{"formula": "Sc in place of one Si atom in the top plane of the Si-terminated NiSi2(111) surface", "xc": "r²SCAN+rVV10 on rescaled rev-vdW-DF2 geometries", "remark": "the same calculation in rev-vdW-DF2 missed its lab check on pure metals", "substitution energy of Sc for Si relative to bulk Sc and bulk Si [eV]": -1.00, "segregation energy relative to the equivalent site 4.6 Å below the surface (negative if this site is favored) [eV]": -0.58}
{"formula": "rutile GeO2", "sg": "P42/mnm", "case": "Au on Ge's site, net spin 0 μB at charge +1 and 1 μB at charge 0, in a metastable form at charge 0", "xc": "DD-r²SCAN", "remark": "the carrier changes its orbital on the way; such barriers missed their lab check, and real ones can be far lower", "Marcus barrier height for electron trapping at the defect with charge +1 [eV]": 0.39, "classical hole capture barrier at charge 0 from the configuration coordinate diagram [eV]": 0.39, "Marcus-theory energy barrier to hole capture, initial charge 0 [eV]": 0.34}
{"formula": "β-gallia", "sg": "C2/m, no. 12", "case": "defect pair of beryllium on the gallium site and chlorine on the oxygen site, charge +1, spin 1/2, on the Ga site with 4 O at a mean 1.84 Å and the O site with 3 Ga at a mean 1.91 Å, about C1 symmetry, nucleus: Ga with 6 O at 1.91 to 2.10 Å, 2.1 Å from the atom with the most spin", "xc": "r²SCAN on HSE06 geometries", "N↑ − N↓ in the atom's Voronoi cell [electrons]": -0.005}
{"formula": "reaction H2O* + O* → 2 OH* on Al/Co-terminated CoAl(110) precovered with 6.6 AlCl per nm²", "case": "0.91 nm² cell", "xc": "rev-vdW-DF2", "remark": "this method missed its lab check on clean surfaces' barriers", "reverse activation barrier from the separately adsorbed products [eV]": 0.54, "change in transition-state energy from the clean surface, with both energies relative to the gas [eV]": 0.50}
{"formula": "(CH₃)₂NNH₂* dissociating to CH₃N(CH₂)NH₂* + H* on Rh(111) at 2.5 Me-amd/nm²", "case": "1.57 nm² cell, Me-amd: N,N'-dimethylacetamidinate", "xc": "r²SCAN+rVV10//rev-vdW-DF2", "remark": "the same calculation in rev-vdW-DF2 missed its lab check on clean surfaces' barriers; the slab's lower magnetic state isn't used", "transition-state energy relative to the adsorbed reactant [eV]": 0.65}
{"formula": "AlN₂Ti", "sg": "I4₁/amd, no. 141", "case": "migration of the iridium interstitial, an ordered alloy", "xc": "RPBE on r²SCAN geometries", "remark": "not checked against measurements", "E_m along [100] [eV]": 1.98, "barrier to long-range 3D migration [eV]": 2.15, "solution energy at the highest saddle point, relative to bulk Ir [eV]": 10.57}
{"formula": "gas-phase protolysis Pt(CH3)2(cod) + HN(CH3)2 → Pt(N(CH3)2)(CH3)(cod) + CH4", "case": "cod: 1,5-cyclooctadiene", "xc": "transition-state theory with Eckart tunneling on r²SCAN-D4//ωB97X-D3(BJ)", "remark": "the same calculation in ωB97M-V missed its lab check on rates", "common logarithm of the high-pressure limiting rate coefficient in cm³ molecule⁻¹ s⁻¹ at 100 °C": -34.6, "common logarithm of the high-pressure limiting rate coefficient in cm³ molecule⁻¹ s⁻¹ at 200 °C": -30.9, "common logarithm of the high-pressure limiting rate coefficient in cm³ molecule⁻¹ s⁻¹ at 300 °C": -28.3, "common logarithm of the high-pressure limiting rate coefficient in cm³ molecule⁻¹ s⁻¹ at 400 °C": -26.4}
{"formula": "Si diffusion along the coincident-site Rh(111)/TaN(0001) heterointerface (Ta-terminated, WC-type TaN)", "case": "matched at 16:13 surface cells, rotated by 13.9°, TaN strained by 1.5% and 1.5%", "xc": "DFT (r2SCAN)", "remark": "this method missed its lab check; an idealized interface; may depend on the cell's width; metastable, as the host can rebuild around the defect", "energy of the Si_Rh–V_Rh pair relative to the most stable Si state there [eV]": 1.09}